HSE06 on r2SCAN geometries gives an O atom (bonded to 1 In and 2 Ga; 3.01 Å from the defect) at an O vacancy (charge 0; the missing O was bonded to 3 In and 1 Ga; nearest metals In at 1.5 Å, In at 2.1 Å, Ga at 2.5 Å, In at 2.8 Å and Ga at 3.5 Å) in amorphous-phase InGaZnO₄ (remark: such values missed their lab check; a learned potential made the glass) a ¹⁷O quadrupole coupling C_Q (eQV_zz/h) of 5.37 MHz.

DFT-r2SCAN predicts that an O atom (bonded to 1 In and 2 Zn; 2.92 Å from the defect) at an O vacancy holding one H (charge -1; as H on metal; the missing O was bonded to 1 Ga and 3 Zn; nearest metals Zn at 1.7 Å, Zn at 1.8 Å, Zn at 2.3 Å, Ga at 2.8 Å and In at 3.5 Å) in amorphous In-Ga-Zn oxide (In:Ga:Zn = 1:2:1) (remark: such values missed their lab check; a learned potential made the glass; metals trap two of the electrons, and in HSE06 such forms are almost never as stable as charge +1) has a ¹⁷O quadrupole coupling C_Q (eQV_zz/h) of 3.88 MHz and a quadrupole asymmetry parameter η of 0.47.

LAK on r2SCAN geometries gives an O atom (bonded to 4 In; 3.63 Å from the defect) at an O vacancy holding one H (charge -1; as H on metal; the missing O was bonded to 3 In and 1 Zn; nearest metals Zn at 1.8 Å, In at 1.8 Å, In at 2.2 Å, Zn at 2.9 Å and In at 3.2 Å) in amorphous In-Zn oxide (In:Zn = 2:1) (remark: such values missed their lab check; a learned potential made the glass; it may ionize in a larger cell; metals trap two of the electrons, and in HSE06 such forms are almost never as stable as charge +1) a ¹⁷O quadrupole coupling C_Q (eQV_zz/h) of -1.42 MHz.

DFT-r2SCAN predicts that an O atom (bonded to 4 In; 3.41 Å from the defect) at interstitial H (charge -1; as a hydroxyl; nearest metals Zn at 2.5 Å, In at 2.6 Å, In at 2.6 Å, In at 3.0 Å and In at 3.3 Å) in amorphous multicomponent oxide with In, Ga and Zn cations in a mole ratio of 10:1:1 (remark: such values missed their lab check; a learned potential made the glass; it may ionize in a larger cell; metals trap two of the electrons, and in HSE06 such forms are almost never as stable as charge +1) has a ¹⁷O quadrupole coupling C_Q (eQV_zz/h) of -1.94 MHz and a quadrupole asymmetry parameter η of 0.55.